Simulation summary

compound  space group  system  functional  remark  defect formation energy [eV]
YbCo2  Fd-3m  neutral Co-on-Yb antisite, 24-atom cell, Co-rich  AM05  doubtful: it includes the strain energy of another functional's geometry  1.3